HgTi(AsO4)2 (C2/m) | DFT (r2SCAN) | Ti-site V_zz -2.82 ×10²¹ V/m² | Ti quadrupolar asymmetry parameter η_Q 0.72 | size of the Ti NMR quadrupolar coupling C_Q 16.8 MHz | highest Ti NQR frequency 3.41 MHz | As-site V_zz 1.97 ×10²¹ V/m² | As quadrupolar asymmetry parameter η_Q 0.59
Y5Au2Sb (I4/mcm, no. 140) | DFT (r2SCAN) | ρλ along the worst axis 32.5 ×10⁻¹⁶ Ω m²
ordered LaGe1.5Si0.5 (Imm2, no. 44) | DFT (r2SCAN) | mean La Bader volume 23.3 Å³ | mean Ge Bader volume 24.1 Å³ | mean Si Bader volume 22.4 Å³
La2Rh4GeSb3 (P-4m2, no. 115) | DFT (r2SCAN) | logarithmic volume derivative of the magnetic moment 2.53 | bulk modulus 126 GPa